Computed values

We ran r2SCAN on cubic Sr<sub>2</sub>AlNbO<sub>6</sub> (strontium aluminum niobate) in #225 and found that its energy separation between the two highest valence bands is 0.00 eV.